Computed values

The zirconium–lanthanum complex (Zr(Hf)–La(Hf)) in m-HfO2 (N↑ − N↓ equivalent to 3 μB at q = +2 and 2 μB at q = +1) was studied in HSE06, where its ΔQ in the one-dimensional configuration coordinate diagram (+2/+1) equals 3.27 amu^½ Å and its largest atom displacement on changing charge state, +2/+1 equals 0.14 Å.
Within HISS, the fluorine–magnesium complex (F(i)–Mg(Si)) in 4H-SiC [P6_3mc, No. 186] (Si(k) site, total magnetization 2 μ_B (q = +1) and 1 μ_B (q = 0)) (remark: the spin is unsure) is found to have a ΔQ in the one-dimensional configuration coordinate diagram (+1/0) of 2.17 amu^½ Å and a largest atom displacement on changing charge state, +1/0 of 0.43 Å.
The tin–phosphorus complex (Sn(Si)–P(Si)) in alpha-quartz SiO2 [P3_221, No. 154] (total magnetic moment 1 μB for q = 0 and 0 μB for q = -1, metastable configuration at q = 0) was studied in DD-r²SCAN, where its ΔQ in the one-dimensional configuration coordinate diagram (0/-1) equals 7.65 amu^½ Å and its largest atom displacement on changing charge state, 0/-1 equals 0.98 Å.
Within r²SCAN, Bi on Si's site next to interstitial Si in diamond cubic Si [Fd-3m] (net spin 1 μB at charge +2 and 0 μB at charge +1, in a metastable form at charge +1) (remark: one charge is never the lowest (negative U); it has rearranged away from the named sites; the pair isn't bound at some charges) is found to have a ΔQ in the one-dimensional configuration coordinate diagram (+2/+1) of 2.86 amu^½ Å and a largest atom displacement on changing charge state, +2/+1 of 0.49 Å.